Calculated properties

When tetragonal NiRhAl2 (P4/mmm) is calculated with r2SCAN, the mean atomic volume is 13 A^3/atom.